First-principles data

| Formula | Symmetry | Case | Functional | Remark | Fermi contact term of the ¹¹⁹Sn hyperfine interaction [MHz] | Anisotropic ¹¹⁹Sn hyperfine coupling constant b (A∥ = a + 2b) [MHz] |
|---|---|---|---|---|---|---|
| rutile SnO2 | P42/mnm | gallium-for-tin substitution, charge +1, spin 1, about C2v symmetry, nucleus: Sn with 6 O at 2.05 to 2.09 Å, 4.86 Å from the atom with the most spin, mean of 4 alike | PBEsol on HSE06 geometries | not a gapped ground state in this method; the isotropic part lacks core polarization | 13.9 | -0.10 |
| Si | - | complex of hydrogen in an interstitial position and tin on a lattice site, charge 0, spin 1/2, about C3v symmetry, nucleus: Sn with 4 Si at 2.55 to 2.83 Å, part of the defect and with the most spin | PBEsol on HSE06 geometries | this charge is never the stable one; sensitive to the k-mesh; the isotropic part lacks core polarization | -994 | -172 |
| monoclinic InGaZnO4 | P2/m | complex of an indium monovacancy and a tin-for-indium substitution, Ga and Zn ordered in rows, charge -1, spin 1/2, on the In site with 6 O at a mean 2.19 Å and the In site with 6 O at a mean 2.19 Å, about C1 symmetry, nucleus: Sn with 6 O at 1.98 to 2.19 Å, part of the defect, 5.31 Å from the atom with the most spin | PBEsol on HSE06 geometries | the isotropic part lacks core polarization | 6.16 | -0.15 |